First-principles data

orthorhombic Fe7Ni (Pmmm), ε_biax = -1.5% in the (001) plane; DFT (PBEsol); total magnetic moment per atom 2.09 μB/atom